DFT results

| compound | symmetry | system | functional | remark | result | lab value |
|---|---|---|---|---|---|---|
| SrCu₂O₃ | Cmmm | - | r2SCAN | - | root-mean-square displacement of strontium atoms along a at 298 K 0.075 Å; RMS atomic displacement (Sr, b axis, 298 K) 0.087 Å; rms vibrational amplitude of strontium in the c direction at 298 K 0.081 Å; root-mean-square displacement of copper atoms along a at 298 K 0.062 Å; RMS atomic displacement (Cu, b axis, 298 K) 0.062 Å; rms vibrational amplitude of copper in the c direction at 298 K 0.105 Å | - |
| CdZnTeSe | Cc | - | HSE06 + SOC | - | undoped Seebeck coefficient at 900 K in the density-of-states scattering model -900 μV K⁻¹ | - |
| Rb₂NaMnO₄ | P2₁/m | at 300 K | r2SCAN+U | - | cubic-to-harmonic force ratio in percent at classical thermal displacements 19; 100 × τ_4ph⁻¹/τ_total⁻¹ for heat-carrying modes 32; coherences' conductivity κ_C as a percentage of total lattice thermal conductivity 35 | - |
| Y₃CuGeSe₇ | P6₃ | - | r2SCAN | - | static dielectric constant ε_0 16.5 | - |
| luzonite-type InGa₃P₄ | P4̄3m | at 300 K | r2SCAN | - | 50% quantile of the κ_L-weighted phonon frequency distribution 58 cm^-1; 90% quantile of the κ_L-weighted phonon frequency distribution 102 cm^-1 | - |
| Mg2MnAsO6 | P1 | at 600 K | r2SCAN+U | - | median heat-carrier MFP 18 nm; v_median of heat-carrying phonons 4.5 km/s; κ-weighted median phonon relaxation time 3.5 ps | - |
| HfVSi | P4/nmm | - | r2SCAN | - | Hf root mean square displacement (1D RMSD) at 298 K 0.058 Å; V root mean square displacement (1D RMSD) at 298 K 0.062 Å; Si root mean square displacement (1D RMSD) at 298 K 0.064 Å | - |
| zinc blende CdSe | F4̄3m | inner-shell 3d5/2 electrons of Se atoms | HSE06 | - | electron binding energy with the valence band edge E_v taken as zero 52.26 eV | - |
| PbGe4O9 | C2 | - | HSE06 | - | high-frequency dielectric constant ε_∞ 3.53; refractive index (RI) 1.88; birefringence 0.070; sub-gap reflectivity R 0.093; electronic polarisability 19.5 Å³ per formula unit | PbGe4O9 (otjisumeite): refractive index 1.92 (single crystal, at 589 nm, least principal value) |
| TaO₂F | Imma | free carriers (electrons) | HSE06 + SOC | - | maximum PF/τ at 300 K with a Seebeck coefficient of at least 100 μV/K in magnitude 14 ×10¹⁰ W/(m K² s) | - |
| CdP4 | P21/c | holes | HSE06 + SOC | - | maximum power factor divided by relaxation time at 300 K 12 ×10¹⁰ W/(m K² s); maximum power factor divided by relaxation time at 600 K 33 ×10¹⁰ W/(m K² s); maximum power factor divided by relaxation time at 900 K 55 ×10¹⁰ W/(m K² s) | - |
| Mg₂Sn₃O₈ | P6₃mc | - | r2SCAN | - | maximum thickness-shear electromechanical coupling coefficient k² 2.3 %; thin-film piezo coefficient e31f (max.) 0.42 C/m²; maximum energy harvesting figure of merit 2.3 GPa | - |
| alpha-rhombohedral B | - | at 300 K | r2SCAN | - | cubic-to-harmonic force ratio in percent at classical thermal displacements 12; 100 × τ_4ph⁻¹/τ_total⁻¹ for heat-carrying modes 1; coherences' conductivity κ_C as a percentage of total lattice thermal conductivity 0.00 | - |
| ThSi2-type BaGe₂ | - | - | r2SCAN | - | superconducting critical temperature T_c at μ* = 0.10 6.1 K; superconducting critical temperature T_c at μ* = 0.16 3.8 K | - |
| elpasolite K₂LiAlF₆ | - | valence-band holes | HSE06 + SOC | - | maximum power factor divided by relaxation time at 300 K 32 ×10¹⁰ W/(m K² s); maximum power factor divided by relaxation time at 600 K 41 ×10¹⁰ W/(m K² s); maximum power factor divided by relaxation time at 900 K 42 ×10¹⁰ W/(m K² s) | - |
| I-Cu₂WSe₄ | - | - | r2SCAN + SOC | The undoped crystal's own electrons and holes change the coefficient by 10 μV/K or more up to 10¹⁸ per cm³ at 900 K, and the second set's often at heavier doping and lower temperature too. Those values hang on the gap, and on giving electrons and holes the same relaxation time. r2SCAN usually makes a gap too narrow. HSE06 gives these bands a gap of 1.89 eV | undoped Seebeck coefficient at 900 K in the density-of-states scattering model 654 μV K⁻¹ | - |
| AgHg2PO4 | Pbam | - | r2SCAN | - | gravimetric heat capacity at constant volume (298 K) 0.252 J/(g K) | - |
| In₃SeF₇ | P3m1 | - | r2SCAN+rVV10 | - | In phonon band center 156 cm^-1; Se phonon band center 160 cm^-1; F phonon band center 282 cm^-1 | - |
| SrSc2O4 | Cmcm | at 300 K | r2SCAN | - | cubic-to-harmonic force ratio in percent at classical thermal displacements 14; 100 × τ_4ph⁻¹/τ_total⁻¹ for heat-carrying modes 6; coherences' conductivity κ_C as a percentage of total lattice thermal conductivity 5 | - |
| RbGaH₂ | Pnma | - | r2SCAN | - | centre of the most intense infrared absorption band 1476 cm^-1; I_IR of the strongest band 1388 km/mol; total infrared intensity 4440 km/mol; ω_LO,max 1598 cm^-1 | - |
| CuCrF₆ | R3̄ | - | r2SCAN+U | - | volume per atom 11.1 A^3/atom | - |
| Ag₅In₂Cl₁₂ | C2/m | - | r2SCAN+rVV10 | - | Ag root mean square displacement (1D RMSD) at 298 K 0.192 Å; In root mean square displacement (1D RMSD) at 298 K 0.145 Å; Cl root mean square displacement (1D RMSD) at 298 K 0.167 Å | - |
| Li7TaO6 | R3 | - | r2SCAN | - | calculated nonpolar reference bandgap 1.92 eV | - |
| GeAsSe | C2/m | at 300 K | r2SCAN+rVV10 | - | κ_lat (a axis) 1.5 W m⁻¹ K⁻¹; κ_L,b 16 W m⁻¹ K⁻¹; κ_lat (c axis) 5.2 W m⁻¹ K⁻¹ | - |